Calculated properties

(100) FeCo2Pt surface (I-4m2, tetragonal), slab thickness = 3.6 Å
functional: BEEF-vdW
total magnetic moment per atom: 1.80 μ_B/atom

Co3PtPd2 (C2/m, monoclinic)
functional: r2SCAN+rVV10
total magnetic moment per atom: 1.17 μ_B/atom